First-principles data

Calculations on the reaction MoH₂F₂(g) + e⁻ → MoHF₂⁺(g) + H⁻(g) + e⁻ with B2GP-PLYP-D3(BJ)//ωB97X-D3(BJ) (remark: not checked against measurements; a ground state's spin is unsure) yield a thermochemical threshold E_th(0 K) of 10.99 eV.
With transition-state theory on optB88-vdW//r2SCAN+rVV10, we obtain for benzotriazole adsorbed on SiOCH model surface of methylated a-SiO₂ (2.8 Si-CH₃/nm², 1.4 OH/nm²) (10 Pa gas pressure, 1.45 nm² cell) (remark: not checked against measurements; one patch of a glass that a learned potential made; the slab may have a lower form) a log₁₀ of the equilibrium fractional surface coverage of the undissociated molecule at 250 °C, reactions excluded of -4.2.